transition-state theory with Eckart tunneling on PBE0-D3(BJ)//ωB97X-D3(BJ) gives the gas-phase reaction RuCp2 + SiH(OSiH3)3 → RuHCp + Si(OSiH3)3(cyclo[CHCHCHCHCH]) (second reactant: a molecular model of a hydride; surface modeled: silica) (remark: not checked against measurements; in ωB97M-V at 300 °C it's limited by the products' separation, so only an upper bound) a log10 k_HPL at 100 °C (k in cm³/molecule/s) of -53.5, a log10 k_HPL at 200 °C (k in cm³/molecule/s) of -43.7, a log10 k_HPL at 300 °C (k in cm³/molecule/s) of -37.3 and a log10 k_HPL at 400 °C (k in cm³/molecule/s) of -32.8.
HSE06 on r2SCAN geometries predicts that the Frank partial of interstitial type in InAs (indium(III) arsenide) [F-43m, #216] (b = 1/3⟨111⟩, line direction ⟨110⟩, stacking fault on (111), lowest-energy core structure found, dislocation dipole array with core separation 22 Å) (remark: not checked against measurements; the cell has little or no gap, so it may not be converged) has a total energy per unit length of dislocation line, E_core + E_el + E_SF, As/In core average of 0.800 eV/Å.
binary-encounter-Bethe (BEB) theory on Hartree-Fock orbitals with an ωB97M-V threshold gives gaseous FeCp(OH) (name: (cyclopentadienyl)(hydroxo)iron) (remark: not checked against measurements; its ionization threshold is unsure; Hartree-Fock's electronic state may differ from DFT's) a total electron ionization cross section at 70 eV of 15.1 Å², a total electron ionization cross section at 100 eV of 15.1 Å², a total electron ionization cross section at 200 eV of 12.5 Å², a total electron ionization cross section at 500 eV of 7.66 Å² and a total electron ionization cross section at 1000 eV of 4.75 Å².
PBEsol ΔSCF on r2SCAN+rVV10 geometries gives a Cl atom (bonded to Si; accepting 2 H bonds from O; one of 2 alike) of intact adsorbed Si2Cl6 on amorphous InGaZnO₄ with 6.9 OH groups/nm² (θ = 0.86 nm⁻²) (remark: its lab check passed, but had no case like this; one small patch, and a learned potential made the glass; the surface is metastable, as it has a lower form; at best metastable, as a reacted form is lower; a bond of the surface opens) a Cl 2p3/2 BE (vs. E_vac of the adsorbate-free surface, one-point calibration to experiment) of 203.38 eV.
harmonic transition-state theory on r2SCAN+rVV10//rev-vdW-DF2 gives the elementary step C₂H₅* + * → CH₃* + CH₂* on Si-terminated CoSi₂(111) (remark: the same calculation in rev-vdW-DF2 missed its lab check on barriers) a decadic logarithm of the forward rate coefficient in s⁻¹ at 200 °C of -5.2, a decadic logarithm of the forward rate coefficient in s⁻¹ at 300 °C of -2.1, a decadic logarithm of the forward rate coefficient in s⁻¹ at 400 °C of 0.1 and a log10 of the reverse reaction rate per site in s⁻¹ at unit coverages and 300 °C of -2.2.
r2SCAN+rVV10 predicts that bulk wurtzite Al0.75Y0.25N (ordered alloy with zigzag chains of the rarer cation, stress-free) (remark: not checked against measurements) has a spontaneous polarization normal to (0001) (counted from the layered hexagonal structure) of 114.9 μC/cm².
PBE0-D3(BJ)/SMD//B3LYP-D4 gives the aqueous cleavage of the Si-N bond of Si(OH)3-NHSiH3 (a cluster model of silicon nitride) by acetic acid (associative pathway, 3 additional explicit waters, etchant concentration 1 mol/L) (remark: this method missed its lab check; the change with temperature is unreliable; ωB97M-V's Si-N barriers are far below those from measured etch rates) a base-10 logarithm of the per-bond Eyring rate in s⁻¹ at 80 °C and an etchant concentration of 1 mol L⁻¹ of 4.4.
PBE0-D3(BJ) gives the gas-phase reaction PCl2I → PCl2 + I a reaction enthalpy for bond cleavage at 298 K of 187.3 kJ/mol and an entropy of reaction, ΔS_rxn (T = 298 K, P = 1 bar) of 127 J/(mol K).
rev-vdW-DF2 gives Ir(PF₃)₄ on Ir(111) (remark: some starts fell apart, so it may be short-lived) a net adsorbate charge (Bader partitioning of the electron density) of -0.31 e, a ΔΦ (after minus before adsorption) at one adsorbate per 1.61 nm² of 0.12 eV and a top harmonic vibrational frequency of the adsorbed species of 869 1/cm.
rev-vdW-DF2//r2SCAN+rVV10 predicts that the removal of one surface atom as H2O(g) on HF/fluorinated α-Al₂O₃(0001), θ(HF) = 2.9 nm⁻², bridging F before adsorption 15.3 nm⁻² (A = 1.37 nm² per surface cell) (remark: not checked against measurements; a rebuilt layer, which a real surface needn't reach; an upper bound) has an energy of removal at the most favourable site found, using surface ligands where any are needed of 1.39 eV.
r2SCAN gives H_i point defect near the interface of a-HfO₂ on a-SiO₂ (within amorphous SiO₂, 0.5 Å off interface 2, attached to 1 O in charge state q = +1, to 1 Si in charge state q = -1) (remark: one site in one model; one charge is only metastable; the H stays a proton, with its electrons on the stack's own atoms; the same calculation in HSE06 missed its lab check) a +1/0 trap level above the valence band edge of amorphous HfO₂ of 4.75 eV.
transition-state theory on RPBE//r2SCAN+rVV10 gives the etch step (*N)2SiF2 + HCl(g) → (*N)SiClF2 + *NH (HCl breaking the Si-N back bond; once the site has reacted with 1 HF) on a-Si₃N₄ with coverages of 4.3 nm⁻² for F and 4.3 nm⁻² for NH (fourfold-coordinated Si, initially 1.58/1.58 Å from its F neighbors and 1.72/1.74 Å from its N neighbors, 1.72 Å bond dissociates, 1.16 nm² simulation cell) (remark: r2SCAN+rVV10 missed its lab check on barriers; its edge-sharing tetrahedra may be unusually reactive; one patch of a glass that a learned potential made; one site of one small amorphous model; the surface is metastable, as it has a lower form) a log₁₀[r(1 Torr, 25 °C)/s⁻¹] for reaction from the gas phase (r per free site) of -18.4, a log₁₀[r(1 Torr, 250 °C)/s⁻¹] for reaction from the gas phase (r per free site) of -9.6 and a log₁₀[r(1 Torr, 600 °C)/s⁻¹] for reaction from the gas phase (r per free site) of -4.8.